crystal, case, method, remark, Bader charge of the attacked P [e], Bader charge of the double bond's O [e], Bader charge of the molecule's attacking H [e], Bader charge of the transferred H [e]
BPSG with an atomic ratio B:P:Si = 3:2:14 (modeled as Si28B6P4O75), "reaction P=O + H2 → P(H)-OH of one molecule with one P=O bond, at one 1.46 Å bond picked as typical, with the attacked P bonded to 4 O, and the double bond's O to 1 P, with the molecule beside it, before it reacts", r2SCAN+rVV10, the glass is a bond-switching model, 3.76, -1.46, -0.03, 0.04